DFT results

- orthorhombic Ca2Sn, (001)-oriented surface, 4.8 Å film: DFT-PBE work function φ 2.45 eV
- Cd1 Pb1 Te2, 2D sheet: DFT-PBE (remark: doubtful) work function φ 3.02 eV
- β-tin Si (I41/amd), (001)-oriented surface, 22.4 Å film: DFT-PBE work function φ 4.38 eV; vs experiment: Si (Fd-3m): work function = 4.8 eV (single crystal, (001) face, clean 2x1 reconstructed surface, doping below 1e18 cm-3, photoemission yield spectroscopy)
- Mn1 P1 V1 (P4/nmm), (100)-oriented surface, 8.7 Å film: revPBE (remark: doubtful) work function φ 3.84 eV